Calculated properties

3C-SiC, Pt replacing Si, +2 charge state, 1 × 10²⁰ defects per cm³, at 300 K within the relaxation time approximation, excluding scattering by free carriers / HSE06 (partly with r2SCAN force constants) + T-matrix and Boltzmann transport (remark: the same calculation in r2SCAN missed its lab check on dopants that give free carriers; the defect's scattering is probably a little low; from a small supercell, whose images affect the defect strongly) / upper cutoff frequency for 50% of the cumulative phonon thermal conductivity 6.3 THz / mean free path below which phonons carry 50% of the heat 94 nm
amorphous SiBCN with 8% H (modelled as Si28B24N54C8H10), one NH3 molecule, at one cell's bottleneck, in a ring of 4 Si, 5 B and 9 N atoms, centred 1.65 Å from the nearest atom of the undisturbed glass, closest contact N to H 1.84 Å / r2SCAN+rVV10 (remark: not checked against measurements; the glass is a bond-switching model; for the intact gas, which may also react with the glass; a lower path may be missing) / Ea for permeation (highest transition state on the easiest route through the glass vs. the free gas) 0.14 eV / diffusion barrier (highest point on the lowest-barrier path through the glass, relative to the lowest-energy site) 1.54 eV / zero-point energy correction to the permeation barrier 0.10 eV
F⁻ production by DEA to gas-phase CrOF₄ with CrOF₃ as the neutral fragment / ωB97M-V//ωB97X-D3(BJ) (remark: not checked against measurements; the double hybrid and the other functionals disagree) / thermochemical threshold at 0 K -1.98 eV
amorphous Ta₂O₅ network, reaction Ta-O + NH3 → Ta-NH2 + H-O of one molecule with one Ta-O bond, at one 1.92 Å bond picked for a low product, with the attacked Ta bonded to 5 O, and the leaving O to 2 Ta at an angle of 153° to the bond, at the transition state / r2SCAN+rVV10 (remark: a learned potential made the glass; the attacked bond doesn't fully break) / Bader charge on the attacked Ta atom 2.97 e / partial charge (Bader) on the leaving O -1.25 e / AIM charge on the nitrogen atom from the reactant molecule -1.40 e / QTAIM charge of the transferred H atom 0.60 e
Ti(OMe)4 adsorbed on bare RuAl(110), adsorbed as the whole molecule, 1.00 per square nanometre / rev-vdW-DF2 (remark: the same calculation in r2SCAN+rVV10 missed its lab check; counts from the monomer, though the vapour can be largely dimers) / adsorption energy, defined as E(adsorbate/surface) − E(surface) − E(free adsorbate) -2.42 eV
anatase TiO₂(101) without adsorbates, ligand transfer O* + NbF5 → O-NbF4* + F*, which hands F to a top Ti atom (originally bonded to 5 O), A = 1.55 nm² per surface cell / r2SCAN+rVV10 (remark: not checked against measurements) / pre-reaction adsorption energy, negative for a bound state -2.12 eV / energy change from the separated reactants to the product -1.88 eV / ΔE_rxn (separated reactants → product, most favourable site found) -2.07 eV
Si3H8 adsorbed on Si-terminated TiSi(210) (axes b < c < a) / detailed balance with unit sticking on RPBE//rev-vdW-DF2 (remark: the same calculation in rev-vdW-DF2 missed its lab check on binding energies; an adsorbate has partly split) / desorption rate constant at 200 °C, log10(k/s⁻¹) 10.1 / desorption rate constant at 300 °C, log10(k/s⁻¹) 11.8 / desorption rate constant at 400 °C, log10(k/s⁻¹) 12.9
gas-phase dissociative ionization e⁻ + MeOH → OCH3⁺ (rearranged) + H + 2 e⁻, parent molecule: methanol / CCSD(T)//ωB97X-D3(BJ) / thermochemical threshold at 0 K 11.58 eV
NiCl₂(101̄4) surface, ligand transfer Cl* + Al(CH3)3 → CH3* + AlCl(CH3)2, which hands CH3 to a top Ni atom (originally bonded to 5 Cl), A = 1.44 nm² per surface cell / HSE06-D3(BJ)//r2SCAN+rVV10 (remark: not checked against measurements) / pre-reaction adsorption energy, negative for a bound state -1.17 eV
the aqueous reaction H3PO4 + Sc(OH)2(OSc(OH)2(H2O))(H2O) → Sc(OH)2(OP(O)(OH)2)(H2O) + Sc(OH)3(H2O), undissociated molecules at 1 mol/L in pure water, no explicit solvent / PBE0-D3(BJ)/SMD//B3LYP-D4 (remark: checked against only a few measurements) / Gibbs free energy of reaction at 25 °C -20.9 kJ mol⁻¹
cleavage of the LuO–F bond in gas-phase LuOF / r2SCAN-D4//ωB97X-D3(BJ) (remark: not checked against measurements) / dissociation energy at 0 K 5.76 eV
Hf(NEtMe)4 adsorbed on bare Pt(111), coverage 0.60 per nm², intact / r2SCAN+rVV10 (remark: this method missed its lab check) / adsorption energy, defined as E(adsorbate/surface) − E(surface) − E(free adsorbate) -4.35 eV
AlN, N vacancy, M_tot = 0 μ_B at q = -1, M_tot = 1 μ_B at q = -2 / HSE (remark: the spin is unsure) / (-/2-) level relative to the valence band maximum 5.38 eV / (-/2-) level's depth below the conduction band minimum 0.21 eV
amorphous form of Ga₂O₃, O atom (bonded to 3 Ga; to 2 Ga without the defect; 3.43 Å from the defect) at an O vacancy (charge 0; the missing O was bonded to 3 Ga; nearest metals Ga at 1.3 Å, Ga at 1.7 Å, Ga at 2.4 Å, Ga at 3.3 Å and Ga at 3.7 Å) / r²SCAN (remark: such values missed their lab check; a learned potential made the glass) / C_Q(¹⁷O) 4.91 MHz / quadrupole asymmetry parameter η 0.45
gaseous GeCl2I2⁺, doublet, cation of: dichlorodiiodogermane / ωB97X-D3(BJ) / Ge–Cl interatomic distance (central atom to ligand) 2.073 Å / Ge–I interatomic distance (central atom to ligand) 2.500 Å / θ(Cl–Ge–Cl) 115 deg / θ(Cl–Ge–I) 114 deg / θ(I–Ge–I) 80 deg
the gas-phase reaction SiH2Me2 + NH3 → SiHMe2(NH2) + H2 / transition-state theory on CCSD(T)//PBE0-D3(BJ) (remark: not checked against measurements; the barrier from the reactants' complex may be much higher) / log10(k′/s⁻¹), with k′ the pseudo-first-order rate constant at 100 Pa co-reactant and 200 °C -16.8 / log10(k′/s⁻¹), with k′ the pseudo-first-order rate constant at 100 Pa co-reactant and 300 °C -13.4 / log10(k′/s⁻¹), with k′ the pseudo-first-order rate constant at 100 Pa co-reactant and 400 °C -11.0
Pd on W's site in free-standing monolayer 2H-WS2 / rev-vdW-DF2 / stable charge state at midgap Fermi level 0.00 e
MnP-type NiSi / PBEsol + Boltzmann transport (remark: the same calculation in r2SCAN missed its lab check) / electrical resistivity due to phonon scattering at 295 K, current along a 8.35 μΩ-cm / ρph along the b axis at 295 K 8.87 μΩ-cm / ρc(295 K), phonon-limited 8.71 μΩ-cm / phonon-limited electrical resistivity at 295 K, averaged over directions 8.64 μΩ-cm
formation of Si(OH)(CH₃)(OSiH₃)₂ and SiH₃(OH) from Si(CH₃)(OSiH₃)₃ and H₂O in aqueous solution, 1 molar in pure water, molecules treated as undissociated, explicit solvent omitted / r2SCAN-D4/SMD//B3LYP-D4 (remark: checked against only a few measurements) / Gibbs free energy of reaction at 25 °C 4.5 kJ mol⁻¹
a-InZnO (In:Zn = 1:3), Zn atom (bonded to 4 O at 1.97 to 2.06 Å), quenched, defect-free, sample ID 4 / r2SCAN with semicore states (remark: such values missed their lab check; a learned potential made the glass) / nuclear quadrupole coupling constant C_Q of ⁶⁷Zn 38.0 MHz
CH₃-terminated α-cristobalite SiO₂(101) (4.9 Si-CH₃/nm²), surface C atom (bonded to 3 H, and to Cl of the adsorbate; 1.5 Å above the adsorbate-free surface's top heavy atom) beside reacted Cl2 (split into CH3Cl (with CH3 from the slab, with no bond to the surface) and Cl (on Si)), surface concentration Γ = 0.61 nm⁻² / r2SCAN+rVV10 (remark: other products may be lower) / d_C-H 1.09 Å / d(C–Cl_ads) 1.79 Å
amorphous multicomponent oxide with In, Ga and Zn cations in a mole ratio of 4:1:1, In atom (bonded to 5 O and 1 H; to 6 O without the defect; 1.90 Å from the defect) at an O vacancy holding one H (charge +1; as H on metal; the missing O was bonded to 2 In and 1 Ga; nearest metals In at 2.0 Å, In at 2.2 Å, Ga at 2.9 Å, In at 3.3 Å and In at 3.9 Å) / HSE06 on r2SCAN geometries (remark: such values missed their lab check, which had only other elements; a learned potential made the glass; includes a lasting rearrangement of the glass) / QCC C_Q for In-115 -163 MHz
orthorhombic Ta₃N₅, H replacing N, occupying 8f with 3 Ta neighbours averaging 2.01 Å, pure elements as chemical-potential references / r2SCAN with HSE06 band edges (remark: not checked against measurements) / formation energy ΔEf with the Fermi level at the center of the bandgap 0.55 eV / most stable charge state with the Fermi level at midgap 2 e
Ru(acac)2(CO)2 adsorbed on Ru(0001) precovered with 5.0 H per nm², 1.59 nm² cell, acac: acetylacetonate / rev-vdW-DF2 (remark: the search may have missed a lower arrangement of the layer) / longest ruthenium-carbon bond length in the adsorbate 2.10 Å
the reaction CH2NH* → CH2* + NH* on Si-terminated tetragonal WSi2(112) / optB88-vdW//rev-vdW-DF2 (remark: not checked against measurements; the surface itself rearranges) / ΔE_rxn (species adsorbed separately) -0.61 eV
breaking of the In-O bond in a cluster model of In₂O₃, In(OH)₂(H₂O)-OIn(OH)₂(H₂O), on reaction with OH⁻ in the aqueous phase, hydrolysis reaction, 3 additional explicit waters, etchant concentration 1 mol/L / ωB97M-V/SMD//B3LYP-D4 (remark: this method missed its lab check; the metal has fewer neighbors than in many solids, so may react far more easily than its film; the metal may hold too few waters; ωB97M-V's barriers on metals are below measured ones; forms with a further bridge, which can be much lower, were left out) / in vacuo electronic energy contribution to the free energy of activation at 25 °C 38.7 kJ mol⁻¹ / implicit-solvent correction to the activation free energy at 25 °C -6.1 kJ mol⁻¹ / zero-point component ΔE_ZPE of the Gibbs activation energy at 25 °C -4.3 kJ mol⁻¹ / thermal enthalpy contribution to ΔG‡ at 25 °C -0.2 kJ mol⁻¹ / entropy term (-TΔS) of the free energy barrier at 25 °C -1.3 kJ mol⁻¹
O⁻ + SBr dissociation channel of isolated SOBr⁻ / ωB97M-V//ωB97X-D3(BJ) (remark: not checked against measurements; a ground state's spin is unsure) / ΔE of dissociation at 0 K 5.19 eV
NH₃/monolayer MoSe₂, freestanding, adsorbed as the whole molecule, 0.66 per square nanometre / r2SCAN+rVV10 / minimum nonbonded N(ads)···Se(surf) distance 3.39 Å / largest Δr(N–H) upon adsorption 0.001 Å
MIM structure with a monoclinic HfO₂(010) dielectric, TiN(001) electrodes and 7.5 × 10¹⁴ cm⁻² of excess O, O atom (bonded to 1 Ti at 1.93 Å and 2 Hf at 2.04 to 2.08 Å; 2.1 Å into the monoclinic HfO2(010) from the electrode's outer plane) in a stack / PBEsol ΔSCF on r2SCAN geometries (remark: atoms' shifts narrowly missed their lab check; one small model of the interface; the shift's zero is unsure by a few tenths of an eV) / ΔEB(O 1s) relative to the m-HfO₂(010) average taken 3–5.5 Å from the metal electrode -0.63 eV / initial-state term of the O 1s XPS chemical shift, measured from the mean peak position in monoclinic HfO₂(010) at a distance of 3 to 5.5 Å from the metal -0.17 eV / final-state relaxation contribution to the O 1s XPS chemical shift from the average peak position 3 to 5.5 Å away from the metal in monoclinic HfO₂(010) -0.46 eV
rutile TiO2 with 1 Pb for Ti and 2 F for O in 8 formula units, lowest arrangement found, stress-free, space group Imm2, the ideal rutile cell's axes a ≤ b, single domain at 0 K and fixed strain / r2SCAN+rVV10 with PBEsol's Born charges and ε∞ (remark: this method missed its lab check; undoped rutile TiO2 comes out much too soft) / smallest principal component of the static permittivity tensor 14.8 / intermediate principal value of the static permittivity tensor 33.9 / maximum principal static relative permittivity 54.0
an isolated pair of neutral Zn and Ru atoms, lowest electronic state found, spin-unrestricted / scalar-relativistic r2SCAN / ⟨S²⟩ at 0.7 Å 0.00 / ⟨S²⟩ at 0.8 Å 0.00 / ⟨S²⟩ at 0.9 Å 0.00 / ⟨S²⟩ at 1 Å 0.00 / ⟨S²⟩ at 1.1 Å 0.00 / ⟨S²⟩ at 1.2 Å 0.00
the gas-phase reaction ZnMeEt → ZnHMe + C2H4 / r2SCAN-D4//PBE0-D3(BJ) (remark: not checked against measurements) / reaction enthalpy at 298 K 107.5 kJ mol⁻¹